Simulation summary

H diffusion along the coincidence interface of Mo(110) with Ru(0001), matched at 15:16 surface cells, rotated by 24.7°, Ru strained by 3% and 0.9% by RPBE (remark: the same calculation in r2SCAN missed its lab check; an idealized interface) => activation energy for migration of interstitial H along [-111] 0.46 eV, activation energy for migration of interstitial H along [1-12] 0.46 eV